{"formula": "In2Al4Se3S3", "sg": "Cm", "xc": "r2SCAN+D3(BJ)", "highest phonon frequency at q = 0 for the cell used in the calculation [cm^-1]": 466.5, "InAl2S3–InAl2Se3 mixing energy (C2/m endmembers as reference) [meV/atom]": -5.400}
{"formula": "Ba2ScAsS3O3", "sg": "Fmm2", "xc": "SevenNet-0 (machine-learned potential)", "highest phonon frequency at q = 0 for the cell used in the calculation [cm^-1]": 675.7}
{"formula": "Ga2Al2P3As", "sg": "Fmm2", "xc": "r²SCAN", "highest phonon frequency at q = 0 for the cell used in the calculation [cm^-1]": 436.4}
{"formula": "B4N2AsP", "sg": "Pm", "xc": "HSEsol", "highest phonon frequency at q = 0 for the cell used in the calculation [cm^-1]": 1057}